First-principles data

When the Al<sub>2</sub>Ga<sub>3</sub>Zn<sub>3</sub>CdCsTe<sub>3</sub>Se<sub>9</sub>(101) surface [#1] is calculated with r2SCAN+rVV10, the γ<sub>surf</sub> is 0.5 J m⁻².
We ran DFT-r2SCAN on the ZnCu<sub>2</sub>GeO<sub>4</sub>(12-3) surface [#13] and found that its γ<sub>surf</sub> is 1.1 J m⁻².
We ran r2SCAN+rVV10 on the Y<sub>2</sub>C<sub>3</sub>Te(100) surface [#12] and found that its γ<sub>surf</sub> is 0.6 J m⁻².
We ran DFT-r2SCAN on the (010) surface of BaIrZn2 [Cmcm] and found that its γ<sub>surf</sub> is 0.6 J m⁻².
We ran r2SCAN+rVV10 on the N<sub>2</sub>O<sub>7</sub>S<sub>3</sub>F<sub>6</sub>(001) surface [#1] and found that its γ<sub>surf</sub> is 0.1 J m⁻².
We ran r2SCAN+rVV10 on the (102) surface of MgIn2 [I4/mmm] and found that its γ<sub>surf</sub> is 0.5 J m⁻².
We ran r2SCAN+rVV10 on the (112) surface of InCl [I-42m] and found that its γ<sub>surf</sub> is 0.2 J m⁻².
We ran r2SCAN+rVV10 on In₂GaAlAs₄ (11-23) [R3m] and found that its γ<sub>surf</sub> is 0.9 J m⁻².
When the Ni<sub>2</sub>LaSbP(100) surface [#129] (no spin) is calculated with DFT-r2SCAN, the γ<sub>surf</sub> is 1.0 J m⁻².
We ran DFT-r2SCAN on the L21 AlCu<sub>2</sub>Sc(110) surface and found that its γ<sub>surf</sub> is 1.6 J m⁻².
We ran DFT-r2SCAN on the GaPd<sub>2</sub>Ge(010) surface [#11] and found that its γ<sub>surf</sub> is 1.2 J m⁻².
When the Sr<sub>4</sub>GeTe<sub>2</sub>(103) surface [#122] is calculated with DFT-r2SCAN (remark: may be polar), the γ<sub>surf</sub> is 0.6 J m⁻².
We ran r2SCAN+U+rVV10 on the (0001) surface of Mn13Si2I24 [P-3] and found that its γ<sub>surf</sub> is 0.1 J m⁻².
When the Cr<sub>2</sub>PdO<sub>6</sub>(101) surface [#136] is calculated with DFT-r2SCAN, the γ<sub>surf</sub> is 0.6 J m⁻².
When the tetrapalladium sulfide(100) surface [#114] is calculated with DFT-r2SCAN (remark: perhaps lowered by a distortion), the γ<sub>surf</sub> is 1.2 J m⁻².
We ran DFT-r2SCAN on the (103) surface of Ca3Mo2O9 [Pnma] (remark: perhaps lowered by a distortion) and found that its γ<sub>surf</sub> is 0.5 J m⁻².
We ran DFT-r2SCAN on the (11-1) surface of Cu2CdGe3S8 [C2] (remark: perhaps lowered by a distortion) and found that its γ<sub>surf</sub> is 0.4 J m⁻².
When the NiAs-type aluminum arsenide(11-22) surface is calculated with DFT-r2SCAN, the γ<sub>surf</sub> is 0.6 J m⁻².
When the NiThGe<sub>2</sub>(131) surface [#63] (no spin) is calculated with DFT-r2SCAN, the γ<sub>surf</sub> is 1.1 J m⁻².
We ran DFT-r2SCAN on the (110) surface of Bi2Ti4O11 [C2/m] and found that its γ<sub>surf</sub> is 0.7 J m⁻².
We ran DFT-r2SCAN on the LiSi<sub>6</sub>N<sub>4</sub>(01-2) surface [#1] (remark: may be polar) and found that its γ<sub>surf</sub> is 1.8 J m⁻².
When the (100) surface of NaCaSbO4 [P4122] is calculated with DFT-r2SCAN, the γ<sub>surf</sub> is 1.0 J m⁻².
We ran DFT-r2SCAN on the Zr<sub>3</sub>Th<sub>2</sub>Sc<sub>5</sub>C<sub>2</sub>N<sub>8</sub>(100) surface [#8] and found that its γ<sub>surf</sub> is 0.7 J m⁻².
We ran DFT-r2SCAN on the Co<sub>8</sub>V<sub>5</sub>Ti<sub>3</sub>Li<sub>3</sub>Ge<sub>8</sub>(11-20) surface [#160] (no spin) (remark: may be polar) and found that its γ<sub>surf</sub> is 2.3 J m⁻².